We ran r2SCAN+rVV10 on the (331) surface of Zn4SeS3 (P-43m) and found that its surface energy is 0.83 J/m2.